DFT results

## In(OH)2(H2O)–OIn(OH)2(H2O) + H2O (aqueous In–O cleavage assisted by NH3, In2O3 cluster model), reactants plus 3 explicit H2O, etchant conc. 1 M, hydrolysis route
ωB97M-V/SMD//B3LYP-D4 results
remark: this method missed its lab check; includes the metal's uptake of water; the metal may hold too few waters; forms with a further bridge, which can be much lower, were left out
Eel(TS) − ΣE_el(isolated reactants) for In–O cleavage: -93.9 kJ mol⁻¹